r2SCAN predicts that hcp Y (P63/mmc, hexagonal) (uniaxially strained by +1.5% along [11-20]) has an electronic DOS in a window of about ±0.2 eV centered on the Fermi energy of 1.866 states/eV per atom, an average Fermi velocity of 2.807 10⁵ m/s, an E(ε) − E(0) of 1.399 meV per atom and a uniaxial stress (tension positive) of 0.937 GPa.
SCAN gives rutile-type IrO2 an electronic DOS in a window of about ±0.2 eV centered on the Fermi energy of 0.490 states/eV per atom.
PBE gives Ta2WGe6 (C222) (-1.5% uniaxial strain along [100]) an electronic DOS in a window of about ±0.2 eV centered on the Fermi energy of 0.307 states/eV per atom, an E(ε) − E(0) of 3.065 meV per atom and a uniaxial stress (tension positive) of -3.917 GPa.
LDA gives TiRbOSe (Pmm2, orthorhombic) an electronic DOS in a window of about ±0.2 eV centered on the Fermi energy of 0.594 states/eV per atom, an average Fermi velocity of 2.091 10⁵ m/s, a spin polarization around the Fermi energy of 88.99 % and a maximum spin magnetic moment on a single atom of 0.900 Bohr magnetons.
PBEsol gives AlCu (R-3m) an electronic DOS in a window of about ±0.2 eV centered on the Fermi energy of 0.327 states/eV per atom.
PBEsol predicts that hcp Al (P63/mmc, hexagonal) ((0001) biaxial strain, ε = +0.5%) has an electronic DOS in a window of about ±0.2 eV centered on the Fermi energy of 0.422 states/eV per atom and an average Fermi velocity of 14.67 10⁵ m/s.
PBE predicts that the technetium oxide TcO2 (P42/mnm, tetragonal) has an electronic DOS in a window of about ±0.2 eV centered on the Fermi energy of 0.612 states/eV per atom.
SCAN gives intermetallic RuIr (R-3m, rhombohedral) an electronic DOS in a window of about ±0.2 eV centered on the Fermi energy of 0.807 states/eV per atom and an average Fermi velocity of 7.080 10⁵ m/s.
AM05 gives SrFe2PbO6 (P4/mmm) an electronic DOS in a window of about ±0.2 eV centered on the Fermi energy of 0.220 states/eV per atom, a spin polarization around the Fermi energy of -18.18 % and a maximum spin magnetic moment on a single atom of 2.948 Bohr magnetons.
r2SCAN+rVV10 predicts that the tantalum platinum sulfide TaPtS4 (C2/m, monoclinic) (at 1 gigapascals) has an electronic DOS in a window of about ±0.2 eV centered on the Fermi energy of 0.539 states/eV per atom.
LDA gives the rhodium platinum telluride RhPt2Te6 (C2/m, monoclinic) an electronic DOS in a window of about ±0.2 eV centered on the Fermi energy of 0.253 states/eV per atom.
PBE gives WC-type WN (at 8 gigapascals) an electronic DOS in a window of about ±0.2 eV centered on the Fermi energy of 0.498 states/eV per atom and an average Fermi velocity of 7.259 10⁵ m/s.